Calculated properties

The reaction Mg* + 2 Cl* + CH4(g) → Mg vacancy + MgCl(CH3)(g) + HCl(g) at a top Mg atom (originally bonded to 5 Cl) on MgCl2(10-14) slab (1.56 nm² cell) was studied in HSE06-D3(BJ)//r²SCAN+rVV10 (remark: r2SCAN+rVV10 missed its lab check on which materials etch), where its ΔE_overall per atom removed equals 5.65 eV.

A Si atom (in SiH2; bonded to 2 H, and to 4 Mo of the surface) of the adsorbed product of the step SiH3* → SiH2* + H* (earlier: SiH4 dissociates at its bond to H) on clean (110) surface of molybdenum (coverage 0.89 per nm²) was studied in PBEsol ΔSCF on r²SCAN+rVV10 geometries (remark: not checked against measurements; the product may have lower forms), where its Si 2p3/2 CLS relative to Si coordinated to 4 H in an isolated SiH4 molecule, with the pre-adsorption surface work function added equals -3.07 eV.

Within HSE06, carbon-site rhenium in zinc blende carborundum (with the pure elements as reservoirs) (remark: a hybrid suits this metal reservoir poorly; not checked against measurements) is found to have a formation energy (EF = Eg/2) of 7.22 eV, a favoured charge state with the Fermi energy at the middle of the band gap of 1 e, a formation energy E_f of the defect with charge +3 for a Fermi level at the top of the valence band of 5.16 eV, a formation energy E_f of the defect with charge +2 for a Fermi level at the top of the valence band of 5.38 eV, a formation energy E_f of the defect with charge +1 for a Fermi level at the top of the valence band of 6.11 eV and a formation energy E_f of the defect with charge 0 for a Fermi level at the top of the valence band of 7.87 eV.

Within ωB97M-V/SMD//B3LYP-D4, the first transition state in the aqueous oxidation of the Si-Ge bond of Si(SiH3)2(OH)-GeH3 (a cluster model of SiGe) by HO2⁻ (3 further explicit waters, etchant at 1 mol/L, multistep oxidation; at this point: Si-O forms) is found to have a Si-Ge WBO (bond to leaving group) of 0.87, a q_IAO(central Si) of 0.63 e, a partial charge on the leaving germanium from intrinsic atomic orbital analysis of 0.11 e and a Wiberg bond index (WBI) for the incipient Si–O bond of 0.17.